Simulation summary

TlPaTeO₆ [P3̄1c, #163] | r²SCAN | electron effective mass 23.00 mₑ
Li₇US₆ [R3, #146] | r²SCAN | electron effective mass 22.00 mₑ
C₁₄H₁₅NOS [Pc, #7] | r2SCAN+rVV10 | electron effective mass 2.90 mₑ
KAg₂TaSe₄ [Ama2, #40] | r2SCAN+rVV10 | electron effective mass 1.40 mₑ
InTa₃(PO₄)₆ [Pc, #7] | r²SCAN | electron effective mass 5.80 mₑ
Sr3SeS2 [P-3m1] | r2SCAN+rVV10 | electron effective mass 0.41 mₑ
Cs₂Li₂HfTe₄ [C222, #21] | r2SCAN+rVV10 | electron effective mass 0.99 mₑ
GdRuO₄ [C2/c, #15] | r²SCAN | electron effective mass 3.40 mₑ
Cs₂AgHgF₆ [I4/mmm, #139] | r²SCAN | electron effective mass 3.80 mₑ
Co₂Fe₃Ti(PO₄)₆ [R3, #146] | r2SCAN+U | electron effective mass 13.00 mₑ
RbBiTeSe [R3m] | r2SCAN+rVV10 | electron effective mass 0.19 mₑ
ZnS₂O₆·6H₂O [P1̄, #2] | r2SCAN+rVV10 | electron effective mass 0.94 mₑ
Ca₂NiWO₆ [C2/m, #12] | r2SCAN+U | electron effective mass 5.90 mₑ
Ra₂InO₃Br [P4/nmm, #129] | r²SCAN | electron effective mass 0.32 mₑ
Sr₃PbTe₄ [P4/mmm, #123] | r2SCAN+rVV10 | electron effective mass 0.21 mₑ
Fr₂YbAgCl₆ [Fm3̄m, #225] | r2SCAN+rVV10 | electron effective mass 7.00 mₑ